compound	symmetry	method	remark	energy of mixing from HfTiO4 and ZrTiO4 in the P4/nbm structure [meV/atom]
HfZrTi2O8	P422	DFT (PBEsol)	doubtful: the cell and its end members may not have kept one structure	0.084